Crystal & Case & Method & Remark & Quadrupole coupling C_Q of ⁶⁷Zn [MHz] \\
\hline
amorphous InGaZnO4 & Zn atom (bonded to 4 O; 3.99 Å from the defect) at an O vacancy (charge +2; the missing O was bonded to 2 Ga and 1 Zn; nearest metals Zn at 1.6 Å, Ga at 2.3 Å, Ga at 2.3 Å, Ga at 2.6 Å and Ga at 3.2 Å) & HSE06 on r2SCAN geometries & such values missed their lab check; a learned potential made the glass & 23.3 \\